Computed values

compound  space group  system  theory  remark  result
hafnium zirconium oxide HfZrO₄  Pc, #7  nitrogen–nitrogen complex (N_O–N_O), ordered alloy, ground-state structure in each charge state  hybrid DFT (HSE06)  the spin is unsure; the supercell may bias an open shell's anisotropy; its two charges lie on unlike sites or axes; not checked against measurements  (+2/+1) charge transition level above the VBM at -1.5% hydrostatic volume change 2.282 eV; (+2/+1) charge transition level above the VBM at +1.5% hydrostatic volume change 2.374 eV; CTL (+2/+1) referenced to the valence band edge, -2% in-plane biaxial strain on (001) 2.216 eV; CTL (+2/+1) referenced to the valence band edge, +2% in-plane biaxial strain on (001) 2.425 eV; defect level E(+2/+1) − E_v, uniaxially stressed along [100] to -1% strain 2.273 eV; defect level E(+2/+1) − E_v, uniaxially stressed along [100] to +1% strain 2.375 eV
zinc-blende GaAs  F-43m  Mo on Ga's site, in its lowest form at each charge  hybrid DFT (HSE06)  the spin is unsure  (+1/0) charge transition level above the VBM at -1.5% hydrostatic volume change 0.789 eV; (+1/0) charge transition level above the VBM at +1.5% hydrostatic volume change 0.818 eV; ε(+1/0) − E_VBM at -2% (001) biaxial strain, lowest-energy orientation 0.673 eV; ε(+1/0) − E_VBM at +2% (001) biaxial strain, lowest-energy orientation 0.670 eV; ε(+1/0) − E_VBM for the lowest-energy orientation under [110] uniaxial stress at -1% strain 0.733 eV; ε(+1/0) − E_VBM for the lowest-energy orientation under [110] uniaxial stress at +1% strain 0.772 eV
wurtzite AlN  P63mc  S on N's site next to Ti on Al's site, in its lowest form at each charge  hybrid DFT (HSE06)  the pair may not be bound; not checked against measurements  (+2/+1) charge transition level above the VBM at -1.5% hydrostatic volume change 2.589 eV; (+2/+1) charge transition level above the VBM at +1.5% hydrostatic volume change 2.536 eV; CTL (+2/+1) referenced to the valence band edge, -2% in-plane biaxial strain on (001) 2.750 eV; CTL (+2/+1) referenced to the valence band edge, +2% in-plane biaxial strain on (001) 2.363 eV; ε(+2/+1) − E_VBM for the lowest-energy orientation under [100] uniaxial stress at -1% strain 2.589 eV; ε(+2/+1) − E_VBM for the lowest-energy orientation under [100] uniaxial stress at +1% strain 2.514 eV
monoclinic HfO₂  -  lutetium–copper complex (Lu_Hf–Cuᵢ), lowest-energy configuration for each charge state  hybrid DFT (HSE06)  the supercell may bias an open shell's anisotropy; not checked against measurements  (+1/0) charge transition level above the VBM at -1.5% hydrostatic volume change 2.722 eV; (+1/0) charge transition level above the VBM at +1.5% hydrostatic volume change 2.739 eV; CTL (+1/0) referenced to the valence band edge, -2% in-plane biaxial strain on (001) 2.689 eV; CTL (+1/0) referenced to the valence band edge, +2% in-plane biaxial strain on (001) 2.754 eV; defect level E(+1/0) − E_v, uniaxially stressed along [100] to -1% strain 2.699 eV; defect level E(+1/0) − E_v, uniaxially stressed along [100] to +1% strain 2.756 eV
wurtzite GaN  -  magnesium–zinc complex (Mg_Ga–Zn_Ga), lowest-energy configuration for each charge state  hybrid DFT (HSE06)  the pair may not be bound; its two charges lie on unlike sites or axes; not checked against measurements  (-1/-2) charge transition level above the VBM at -1.5% hydrostatic volume change 1.071 eV; (-1/-2) charge transition level above the VBM at +1.5% hydrostatic volume change 1.052 eV; CTL (-1/-2) referenced to the valence band edge, -2% in-plane biaxial strain on (001) 1.104 eV; CTL (-1/-2) referenced to the valence band edge, +2% in-plane biaxial strain on (001) 0.896 eV; ε(-1/-2) − E_VBM for the lowest-energy orientation under [100] uniaxial stress at -1% strain 1.072 eV; ε(-1/-2) − E_VBM for the lowest-energy orientation under [100] uniaxial stress at +1% strain 1.043 eV
bixbyite Sc₂O₃  -  fluorine–zirconium complex (F_O–Zr_Sc), lowest-energy configuration for each charge state  hybrid DFT (HSE06)  the supercell may bias an open shell's anisotropy; not checked against measurements  (+1/0) charge transition level above the VBM at -1.5% hydrostatic volume change 4.832 eV; (+1/0) charge transition level above the VBM at +1.5% hydrostatic volume change 4.761 eV; ε(+1/0) − E_VBM at -2% (001) biaxial strain, lowest-energy orientation 4.790 eV; ε(+1/0) − E_VBM at +2% (001) biaxial strain, lowest-energy orientation 4.651 eV; ε(+1/0) − E_VBM for the lowest-energy orientation under [110] uniaxial stress at -1% strain 4.786 eV; ε(+1/0) − E_VBM for the lowest-energy orientation under [110] uniaxial stress at +1% strain 4.766 eV
rutile GeO₂  P4₂/mnm, #136  osmium dopant on a germanium site (Os_Ge), lowest-energy configuration for each charge state  hybrid DFT (HSE06)  the spin is unsure; the supercell may bias an open shell's anisotropy; not checked against measurements  (+2/+1) charge transition level above the VBM at -1.5% hydrostatic volume change 0.816 eV; (+2/+1) charge transition level above the VBM at +1.5% hydrostatic volume change 0.796 eV; CTL (+2/+1) referenced to the valence band edge, -2% in-plane biaxial strain on (001) 0.937 eV; CTL (+2/+1) referenced to the valence band edge, +2% in-plane biaxial strain on (001) 0.734 eV; defect level E(+2/+1) − E_v, uniaxially stressed along [100] to -1% strain 0.823 eV; defect level E(+2/+1) − E_v, uniaxially stressed along [100] to +1% strain 0.795 eV
monoclinic ZrO2  P21/c  Y on Zr's site next to a vacancy of O, in its lowest form at each charge  hybrid DFT (HSE06)  the supercell may bias an open shell's anisotropy; its two charges lie on unlike sites or axes; not checked against measurements  (+1/0) charge transition level above the VBM at -1.5% hydrostatic volume change 3.878 eV; (+1/0) charge transition level above the VBM at +1.5% hydrostatic volume change 3.910 eV; CTL (+1/0) referenced to the valence band edge, -2% in-plane biaxial strain on (001) 3.958 eV; CTL (+1/0) referenced to the valence band edge, +2% in-plane biaxial strain on (001) 3.894 eV; defect level E(+1/0) − E_v, uniaxially stressed along [100] to -1% strain 3.914 eV; defect level E(+1/0) − E_v, uniaxially stressed along [100] to +1% strain 3.864 eV
wurtzite ZnO  P6₃mc, #186  sulfur–vacancy complex (S_O–V_Zn), lowest-energy configuration for each charge state  hybrid DFT (HSE06)  not checked against measurements  (+1/0) charge transition level above the VBM at -1.5% hydrostatic volume change 1.053 eV; (+1/0) charge transition level above the VBM at +1.5% hydrostatic volume change 1.182 eV; CTL (+1/0) referenced to the valence band edge, -2% in-plane biaxial strain on (001) 1.066 eV; CTL (+1/0) referenced to the valence band edge, +2% in-plane biaxial strain on (001) 1.195 eV; ε(+1/0) − E_VBM for the lowest-energy orientation under [100] uniaxial stress at -1% strain 1.113 eV; ε(+1/0) − E_VBM for the lowest-energy orientation under [100] uniaxial stress at +1% strain 1.115 eV
4H-SiC  P63mc  B on C's site next to Ga on Si's site, in its lowest form at each charge  hybrid DFT (HSE06)  not checked against measurements  (0/-1) charge transition level above the VBM at -1.5% hydrostatic volume change 1.102 eV; (0/-1) charge transition level above the VBM at +1.5% hydrostatic volume change 1.098 eV; CTL (0/-1) referenced to the valence band edge, -2% in-plane biaxial strain on (001) 1.092 eV; CTL (0/-1) referenced to the valence band edge, +2% in-plane biaxial strain on (001) 0.987 eV; ε(0/-1) − E_VBM for the lowest-energy orientation under [100] uniaxial stress at -1% strain 1.065 eV; ε(0/-1) − E_VBM for the lowest-energy orientation under [100] uniaxial stress at +1% strain 1.082 eV
rocksalt MgO  -  titanium–vacancy complex (Ti_Mg–V_O), lowest-energy configuration for each charge state  hybrid DFT (HSE06)  the supercell may bias an open shell's anisotropy; not checked against measurements  (+1/0) charge transition level above the VBM at -1.5% hydrostatic volume change 4.627 eV; (+1/0) charge transition level above the VBM at +1.5% hydrostatic volume change 4.593 eV; ε(+1/0) − E_VBM at -2% (001) biaxial strain, lowest-energy orientation 4.603 eV; ε(+1/0) − E_VBM at +2% (001) biaxial strain, lowest-energy orientation 4.577 eV; ε(+1/0) − E_VBM for the lowest-energy orientation under [110] uniaxial stress at -1% strain 4.588 eV; ε(+1/0) − E_VBM for the lowest-energy orientation under [110] uniaxial stress at +1% strain 4.563 eV
cubic Y2O3  Ia-3  Hf on Y's site next to a vacancy of O, in its lowest form at each charge  hybrid DFT (HSE06)  the supercell may bias an open shell's anisotropy; not checked against measurements  (0/-1) charge transition level above the VBM at -1.5% hydrostatic volume change 5.425 eV; (0/-1) charge transition level above the VBM at +1.5% hydrostatic volume change 5.295 eV; ε(0/-1) − E_VBM at -2% (001) biaxial strain, lowest-energy orientation 5.427 eV; ε(0/-1) − E_VBM at +2% (001) biaxial strain, lowest-energy orientation 5.202 eV; ε(0/-1) − E_VBM for the lowest-energy orientation under [110] uniaxial stress at -1% strain 5.358 eV; ε(0/-1) − E_VBM for the lowest-energy orientation under [110] uniaxial stress at +1% strain 5.328 eV